Computed values

r²SCAN+rVV10 predicts that Cm2TeS2 (No. 164) has a CBM effective mass of 1.50 m_0.

r²SCAN+rVV10 predicts that TlS2O6F2 (No. 147) has a CBM effective mass of 14.00 m_0.

r²SCAN+rVV10 gives RbAtBr2 (No. 166) a CBM effective mass of 0.80 m_0.

r²SCAN+rVV10 gives C6H12PON3 (R3m) a CBM effective mass of 1.10 m_0.

r²SCAN+rVV10 predicts that Ba2MgBi2 (No. 72) has a CBM effective mass of 0.45 m_0.

r²SCAN+rVV10 predicts that C14H10AgN5O3S2 (No. 13) has a CBM effective mass of 6.10 m_0.

r²SCAN+rVV10 gives CdGaAlSe4 (No. 82) a CBM effective mass of 0.20 m_0.

r²SCAN gives Ag2Sc2SnS6 (No. 12) a CBM effective mass of 0.81 m_0.

r²SCAN+rVV10 predicts that Tl2Sm2NpS6 (C2/m) has a CBM effective mass of 4.20 m_0.

r²SCAN+U gives Na3FeSiO4(BO3) (No. 11) a CBM effective mass of 30.00 m_0.

r²SCAN predicts that Na4ScPu3S8 (No. 166) has a CBM effective mass of 7.40 m_0.

r²SCAN+rVV10 gives BaAcO2Br (I4mm) a CBM effective mass of 0.48 m_0.

r²SCAN+rVV10 predicts that Sr2MgAsP (No. 36) has a CBM effective mass of 0.39 m_0.

r²SCAN gives Al(SeO4)F (No. 15) a CBM effective mass of 0.59 m_0.

r²SCAN+rVV10 gives NaLaCdBr6 (P-31c) a CBM effective mass of 0.89 m_0.

r²SCAN gives CuPt2S4 (No. 10) a CBM effective mass of 0.32 m_0.